Formula & Symmetry & Case & Theory & Electronic DOS in a window of about ±0.4 eV centered on the Fermi energy [states/eV per atom] \\
\hline
Hf4ZrC5 & R-3m & B substituting for C (site 1 of 3), 6.67% B & DFT (PBE) & 0.175 \\
tetragonal CSi$_3$ & P$\bar{4}$m2 & Co$_{Si}$ (next to 4 Si), substituted fraction x = 1/24 & DFT (PBEsol) & 0.229 \\